With CHGNet 0.3.0 (machine-learned potential), we obtain for CrF3 (R-3c) a V/N of 12.6 Å3/atom.